Computed values

HfNbO4 [I-4m2, no. 119] (at 4 GPa) was studied in HSE03, where its D(E) averaged from about 0.2 eV below to about 0.2 eV above E_F equals 0.576 states/eV per atom.
Within optB88-vdW, RuAl7 [P2/m, no. 10] is found to have a D(E) averaged from about 0.2 eV below to about 0.2 eV above E_F of 0.387 states/eV per atom.
Ta5Nb3 [P4/mmm, no. 123] was studied in r2SCAN+D3(BJ)-ATM, where its D(E) averaged from about 0.2 eV below to about 0.2 eV above E_F equals 1.325 states/eV per atom.
MgPtH4 [Immm, no. 71] was studied in OFR2, where its D(E) averaged from about 0.2 eV below to about 0.2 eV above E_F equals 0.010 states/eV per atom.
Hf2In2N [R-3m] was studied in HSE, where its D(E) averaged from about 0.2 eV below to about 0.2 eV above E_F equals 0.300 states/eV per atom.
WMo2Cr [P4/mmm] was studied in LDA, where its D(E) averaged from about 0.2 eV below to about 0.2 eV above E_F equals 0.634 states/eV per atom and its mean Fermi velocity ⟨v_F⟩ equals 4.276 10⁵ m/s.
Ta2Co [I4/mcm, no. 140] was studied in HSEsol, where its D(E) averaged from about 0.2 eV below to about 0.2 eV above E_F equals 0.636 states/eV per atom.
TiRhCu [C2/c, no. 15] (+4.5% biaxial strain in the (010) plane) was studied in r²SCAN, where its D(E) averaged from about 0.2 eV below to about 0.2 eV above E_F equals 0.510 states/eV per atom, its strain-induced change in total energy equals 53.63 meV per atom and its mean in-plane stress (negative in compression) equals 12.79 GPa.